Formula; System; Functional; e²qQ/h for ⁶⁹Ga [MHz]; Local spin population from Voronoi analysis [electrons]
hexagonal gallium nitride; N-on-Ga antisite defect, charge +1, spin 1/2, about C3v symmetry, nucleus: Ga with 4 N at 1.93 to 1.94 Å, 4.9 Å from the atom with the most spin; r2SCAN on HSE06 geometries; 5.35; 0.001